With r²SCAN+rVV10, we obtain for In3AsP2 in Cc a vibrational Helmholtz energy A_vib at 50 K of 34 meV per atom, a vibrational Helmholtz energy A_vib at 100 K of 29 meV per atom, a vibrational Helmholtz energy A_vib at 200 K of 9 meV per atom, a vibrational Helmholtz energy A_vib at 298 K of -21 meV per atom, a vibrational Helmholtz energy A_vib at 600 K of -156 meV per atom and a vibrational Helmholtz energy A_vib at 1000 K of -393 meV per atom.